Calculated properties

a shorted capacitor of tetragonal (P4mm) BaTiO3 (001) between Cr(001) electrodes, 17 cation planes thick, ending in TiO2, bcc Cr strained to fit the film, abrupt single-domain model, at the interface that the polarization points away from by r2SCAN+rVV10 (remark: not checked against measurements) → number of contacts per unit area between film O and electrode Cr atoms 12.7 per nm², shortest O(film)–Cr(electrode) distance 1.87 angstrom, average O(film)–Cr(electrode) bond length 1.87 angstrom, number of contacts per unit area between film Ti and electrode Cr atoms 31.8 per nm², shortest Ti(film)–Cr(electrode) distance 2.78 angstrom, average Ti(film)–Cr(electrode) bond length 2.88 angstrom
MFM capacitor at 0 V (ferroelectric: tetragonal P4mm PbTiO3 (001), both electrodes: Cr (001)), 17 cation planes thick, ending in TiO2, bcc Cr strained to fit the film, abrupt single-domain model, at the interface that the polarization points away from by r2SCAN+rVV10 (remark: not checked against measurements) → number of contacts per unit area between film O and electrode Cr atoms 13.3 per nm², shortest O(film)–Cr(electrode) distance 1.87 angstrom, average O(film)–Cr(electrode) bond length 1.87 angstrom, number of contacts per unit area between film Ti and electrode Cr atoms 33.2 per nm², shortest Ti(film)–Cr(electrode) distance 2.93 angstrom, average Ti(film)–Cr(electrode) bond length 3.05 angstrom